## Mg$_2$ZnCdS$_4$ (magnesium zinc cadmium sulfide) (I$\bar{4}$)
PET-MAD-S 1.6 (machine-learned potential) results
K$_0$: 63 GPa

## HfZr$_5$N$_2$ (hafnium zirconium nitride) (C2)
PET-OMat-S (machine-learned potential) results
K$_0$: 137 GPa

## intermetallic TaMoPt$_6$ (P$\bar{6}$m2)
PBEsol results
K$_0$: 295 GPa

## NbOsSb (niobium osmium antimonide) (F$\bar{4}$3m)
PBEsol results
K$_0$: 201 GPa

## Ra2LaBiO6 (C2/m)
r2SCAN results
K$_0$: 114 GPa

## CoNi2Ag (R-3m)
PBEsol results
K$_0$: 186 GPa

## TaNbAs$_2$O$_{10}$ (Amm2)
HSE06 results
K$_0$: 111 GPa

## Al$_2$SnO$_5$ (aluminum tin oxide) (Cmcm)
rigid-ion Morse (force field) results
K$_0$: 190 GPa